Calculated properties

formula & system & method & remark & result \\
\hline
ferroelectric t-PbTiO$_{3}$(001) (P4mm) between (001)-oriented iridium plates with no voltage across them & 17 cation planes thick, ending in TiO2, fcc Ir strained to fit the film, abrupt single-domain model & r2SCAN+rVV10 & not checked against measurements; carriers spilled into the film in r2SCAN+rVV10, so barriers and fields reflect a pinned band edge, not the interface & out-of-plane polarisation P$_{⊥}$ (film-centre structure, zero field) 77.1 μC cm⁻²; electric displacement field at the center of the film 75.4 μC cm⁻² \\
monoclinic P21/c HfO$_{2}$ with 12.5% cation-site La doping and 3.12% of O sites vacant for charge compensation & ε$_{xx}$ = ε$_{yy}$ = 0% referred to the polar phase's (001) plane, this phase's own lowest-energy orientation, one SQS realization, Hf$_{28}$La$_{4}$O$_{62}$ & DFT (LDA) & not checked against measurements & one third of the trace of the static dielectric tensor at fixed strain 18.3; clamped out-of-plane static dielectric constant with the long axis normal to the film and the 2-fold axis in-plane 16.0; average high-frequency dielectric constant ε$_{∞}$ 4.94; lowest eigenvalue of the clamped static dielectric tensor 15.9; middle principal static relative permittivity at fixed strain 19.0; maximum principal value of the clamped static dielectric tensor (constant strain) 19.9 \\
hydrogenated amorphous carbon (a-C:H, 36 at.% H, C$_{96}$H$_{54}$ cell) & one NO molecule, at the saddle point of the hop through one cell's limiting aperture, centered 1.7 Å from the closest atom of the undeformed glass, nearest contact N–H 1.81 Å & r2SCAN+rVV10 & the glass is a bond-switching model; the search can miss sites where the gas takes an electron or reacts & sum of the net Bader charges of the molecule's atoms -0.12 e; ratio of the molecule's spin magnetic moment to its gas-phase value 0.96; guest molecule bond length 1.173 Å; maximum host-atom displacement 0.21 Å; distortion energy of the glass matrix 0.24 eV \\
polar orthorhombic (Pca21) Hf0.5Zr0.5O2 with Al on 6.25% of the cation sites and compensating vacancies on 1.56% of the O sites & clamped to the polar phase's (001) plane at +3% biaxial strain, in its own lowest orientation, one quasi-random Hf15Zr15Al2O63 cell & DFT (LDA) & not checked against measurements & energy difference with respect to the film in the monoclinic phase 78.5 meV per formula unit \\
4H-SiC(0001), with one OH on each top Si atom & etch step (*C)3Si(OH) + HCl(g) → (*C)2SiCl(OH) + *CH (HCl breaking the Si-C back bond), 0.98 nm² cell & r2SCAN+rVV10 & not checked against measurements; on the hexagonally stacked one of this polytype's two terraces & reactant adsorption energy (negative if bound) -0.34 eV; product energy relative to the separated reactants 2.76 eV \\
amorphous WO$_{3}$ with 4.1 × 10¹⁴ OH/cm² (model of W native oxide) & reaction O-H* + MoO2Cl2 → O-MoOCl2(OH)*, lateral cell area 1.46 nm², under 10 Pa of gas & transition-state theory on HSE06-D3(BJ)//r2SCAN+rVV10 & r2SCAN+rVV10 missed its lab check on sticking probabilities; one patch of a glass that a learned potential made; the product can fall back, so it assumes a further step that takes 1 s; with estimated vibrations & log10 of the site-normalized net reaction rate in s⁻¹ at 150 °C, with competing channels neglected -3.6; log10 of the site-normalized net reaction rate in s⁻¹ at 250 °C, with competing channels neglected -5.5; log10 of the site-normalized net reaction rate in s⁻¹ at 350 °C, with competing channels neglected -6.9; log10 of the site-normalized net reaction rate in s⁻¹ at 450 °C, with competing channels neglected -7.8 \\
amorphous SiO2 with 4.1 OH per nm² & reaction [C7H17NO2Si]H* + MoO2Cl2 → [C7H17NO2Si]MoO2Cl* + HCl at a full inhibitor layer of (3-aminopropyl)triethoxysilane (bound by APTES + H* → SiC7H18NO2* + C2H6O; 1.4 per nm²), less one molecule per cell,, 1.45 nm² cell & r2SCAN+rVV10 & one patch of a glass that a learned potential made; the slab has a lower form & transition-state H–Cl distance (reacting atoms) 1.43 Å; transition-state Mo–N distance (reacting atoms) 2.02 Å; transition-state N–H distance (reacting atoms) 1.47 Å; transition-state Mo–Cl distance (reacting atoms) 3.53 Å \\
S substituting for Al at the coincidence interface of RuAl(110) with Ti-terminated TiN(111) & substitutional on Al (1.3 Å from the interface plane, one solute per 1.64 nm²), 13:21 commensurate cells, misorientation 11.3°, TiN strains 1.7% and -1.2% & DFT (r2SCAN) & not checked against measurements; an idealized interface, with no sites tried inside the TiN & solute segregation energy, referenced to a substitutional site in bulk RuAl (negative values favour segregation) -0.47 eV \\
third transition state in the aqueous cleavage of the Si-Ge bond of Si(GeH3)(OH)2-GeH3 (a cluster model of SiGe) by water (helped by ethylenediamine) & 3 further explicit waters, etchant at 1 mol/L, associative path; at this point: H transfer & B3LYP-D4/C-PCM & - & Si–Ge distance to the leaving group 4.115 Å; absolute value of the imaginary frequency 1434 cm⁻¹ \\
GaP & phosphorus vacancies, charge state +3, free-carrier scattering neglected, defect concentration 1 × 10²⁰ cm⁻³ & PBEsol (partly with r2SCAN force constants) + T-matrix and Boltzmann transport & the same calculation in r2SCAN missed its lab check on dopants that give free carriers; the defect's scattering is probably a little low; a lower structure may have been missed; this charge state may not be the stable one & phonon thermal conductivity degradation (T = 300 K) 74 %; defect contribution to the thermal resistivity at 300 K 30 m K/kW \\
B32 LiZn & - & hybrid DFT (HSE06) & not checked against measurements & ballistic-limit conductance per cross-sectional area, current crossing the (001) plane 0.898 ×10¹⁵ S/m²; ballistic-limit conductance per cross-sectional area, current crossing the (110) plane 0.873 ×10¹⁵ S/m²; ballistic-limit conductance per cross-sectional area, current crossing the (111) plane 0.902 ×10¹⁵ S/m²; orientation-averaged ballistic conductance per unit area 0.891 ×10¹⁵ S/m² \\
(2×1) structure of the clean Si$_{0.25}$Ge$_{0.75}$(001) surface & reaction BH3(g) → BH2* + H* (dissociative adsorption) at the two atoms of one dimer (bare Si and bare Si), slab model with a 2.51 nm² lateral cell & RPBE//r2SCAN+rVV10 & r2SCAN+rVV10 missed its lab check on barriers; one random arrangement of the alloy & activation energy with respect to the adsorbed reactant 0.09 eV; apparent activation energy (TS relative to the separated reactants) -1.51 eV; ΔE‡_rev 0.03 eV \\